Ba2AgSb [Fm-3m], -1% biaxial strain in the (110) plane by MACE-MPA-0 (machine-learned potential) (remark: without LO-TO splitting) -> highest zone-center phonon 95 cm-1
CsLuC2O6 [C2/c], -1% uniaxial strain along [100] by r2SCAN -> electron effective mass 1.05 m_e
Al4As3Sb [Cm], +1% biaxial strain in the (010) plane by GFN1-xTB (tight binding) -> energy relative to the unstrained cell 1.703 meV/atom, mean in-plane stress, positive in tension 1.184 GPa
Se [P3121] by PBE+D3(BJ) (remark: without LO-TO splitting) -> highest zone-center phonon 203 cm-1 [experiment: Se (trigonal, P3121): highest zone-centre phonon = 29.5 meV, or 238 cm⁻¹ (A1 mode, Raman)]
Mg6CdZnO8 [P4/mmm], -1% uniaxial strain along [001] by SevenNet-l3i5 (machine-learned potential) -> energy relative to the unstrained cell 0.634 meV/atom, uniaxial stress, positive in tension -1.980 GPa
Lu3Ni2Ge2 [Pbcm] by PBE -> magnetic moment 0.00 μB/atom
TaWO4 [Cmmm] by PBEsol -> formation energy -2.29 eV/atom
NaZnCO3F [P-6m2] by HSE06@PBE -> theoretical band gap 3.88 eV
AgPd2FeO4 [C2/m], -3% biaxial strain in the (001) plane by PBEsol -> volume 12.0 Å³/atom
SrBi [Cmcm], at 6 GPa by PBEsol -> lattice constant a 4.635 Å, lattice constant b 11.89 Å, lattice constant c 4.510 Å, density 7.925 g/cm³, mean distance to the nearest neighbour 3.223 Å, shortest distance from Sr to its first shell of neighbours 3.223 Å
MoRu2Al [Fm-3m], at 6 GPa by PET-OMat-S (machine-learned potential) -> volume 13.9 Å³/atom
TeSe [I4/mmm] by PBEsol -> volume 26.2 Å³/atom
In2B2PSb3 [P3m1] by PBEsol -> density 5.768 g/cm³, mean distance to the nearest neighbour 2.314 Å, lattice constant a 3.953 Å, lattice constant c 13.78 Å, mean distance from the B site to its 4 nearest neighbours 2.324 Å
V8CN [P4/mmm], at 6 GPa by PBEsol -> density of states within about 0.2 eV of the Fermi level 1.245 states/eV per atom
BiScPI [P3m1] by LDA (remark: doubtful: it includes the strain energy of another functional's geometry) -> formation energy -0.48 eV/atom
SnGe2Se3 [I4/mmm] by SevenNet-0 (machine-learned potential) -> lowest optical phonon at the zone centre (negative if imaginary) -105.8 cm⁻¹